Computed values

Ti-Fe-Au compound Ti$_{2}$FeAu$_{2}$ [No. 139]; r2SCAN meta-GGA; formation energy per atom -0.36 eV/atom
nickel manganese vanadium oxide (Ni$_{2}$Mn$_{3}$V$_{3}$O$_{12}$) [No. 146]; r2SCAN+rVV10; formation energy per atom -2.17 eV/atom
potassium copper oxide (KCuO) [No. 139]; r2SCAN meta-GGA; formation energy per atom -1.09 eV/atom
barium niobium oxide (Ba$_{4}$Nb$_{2}$O$_{9}$) [No. 8]; r2SCAN meta-GGA; formation energy per atom -3.13 eV/atom
NiGeP$_{2}$ [No. 71]; DFT (PBE); formation energy per atom -0.19 eV/atom
ordered RbMg$_{0.5}$Hg$_{0.5}$F$_{3}$ [No. 225]; PBE0; formation energy per atom -2.73 eV/atom
K$_{3}$BP$_{2}$ [No. 139]; r2SCAN+rVV10; formation energy per atom -0.44 eV/atom
calcium iridate [No. 62]; r2SCAN+rVV10; formation energy per atom -1.91 eV/atom
PBr$_{4}$Cl [No. 215]; r2SCAN+rVV10; formation energy per atom -0.42 eV/atom
ZnMnSe2 [I-42d]; r2SCAN+rVV10; formation energy per atom -0.86 eV/atom
rubidium sodium silver fluoride (Rb$_{2}$NaAgF$_{6}$) [No. 225]; r2SCAN meta-GGA; formation energy per atom -2.37 eV/atom
TaSi$_{2}$N$_{4}$ [No. 187]; DFT (PBE); formation energy per atom -0.98 eV/atom
Ni-Pd-In compound NiPd$_{4}$In$_{5}$ [No. 123]; r2SCAN meta-GGA; formation energy per atom -0.47 eV/atom
cesium palladium gold oxide (Cs$_{2}$PdAuO$_{4}$) [No. 38]; r2SCAN meta-GGA; formation energy per atom -0.92 eV/atom
K$_{2}$MnP$_{2}$O$_{7}$ [No. 59]; r2SCAN+U; formation energy per atom -2.46 eV/atom
lutetium rhodium hydride (LuRh$_{3}$H) [No. 221]; r2SCAN meta-GGA; formation energy per atom -0.57 eV/atom
cesium silver palladium telluride (CsAgPdTe$_{2}$) [No. 10]; r2SCAN meta-GGA; formation energy per atom -0.61 eV/atom
iridium antimonide (IrSb$_{2}$) [No. 14]; r2SCAN+rVV10; formation energy per atom -0.43 eV/atom
rubidium sodium selenide (RbNaSe) [No. 194]; r2SCAN+rVV10; formation energy per atom -1.25 eV/atom
strontium lanthanum osmium oxide (Sr$_{2}$LaOsO$_{6}$) [No. 7]; r2SCAN meta-GGA; formation energy per atom -2.65 eV/atom
scandium palladium germanide (ScPdGe) [No. 189]; DFT (PBE); formation energy per atom -0.93 eV/atom
BaSr2HfB2O8 [P-3m1]; HSE06 hybrid DFT; formation energy per atom -2.99 eV/atom
Sr-Hg-Pb compound Sr$_{2}$HgPb [No. 225]; r2SCAN+rVV10; formation energy per atom -0.73 eV/atom
barium chromium chloride (Ba$_{2}$CrCl$_{6}$) [No. 2]; r2SCAN+rVV10; formation energy per atom -2.44 eV/atom
MnF4 [Pmmn]; r2SCAN+U; formation energy per atom -2.43 eV/atom [expt.: MnF4 (phase not stated): formation enthalpy -1108 kJ/mol (298 K)]
TlLuOS [No. 164]; r2SCAN+rVV10; formation energy per atom -2.32 eV/atom
cesium rubidium palladium telluride (Cs$_{6}$RbPdTe$_{2}$) [No. 1]; DFT (PBE); formation energy per atom -0.58 eV/atom
Gd-Pd-Ga compound GdPdGa$_{2}$ [No. 63]; r2SCAN meta-GGA; formation energy per atom -0.82 eV/atom
barium hafnium sulfide (Ba$_{6}$Hf$_{5}$S$_{16}$) [No. 139]; r2SCAN+rVV10; formation energy per atom -2.17 eV/atom
RbAg(CN)$_{3}$ [No. 21]; r2SCAN meta-GGA; formation energy per atom 0.31 eV/atom
LiCo3Ge2O8 [R-3m]; r2SCAN+U; formation energy per atom -1.66 eV/atom
Sc-Al compound ScAl$_{2}$ [No. 194]; r2SCAN meta-GGA; formation energy per atom -0.52 eV/atom [expt.: ScAl2 (Fd-3m): formation enthalpy -141.6 kJ/mol (reaction calorimetry)]